Simulation summary

Crystal  Space group  System  Method  Remark  Result
GeSi3  P-4m2  -1.5% biaxial strain in the (100) plane  GFN1-xTB (tight binding)  -  energy difference ΔE with respect to the unstrained lattice 5.159 meV per atom; avg. in-plane stress (+ = tension) -2.457 GPa
Sn2ZrTiO6  P4mm  -  DFT (r2SCAN)  doubtful  CBM effective mass 0.54 m₀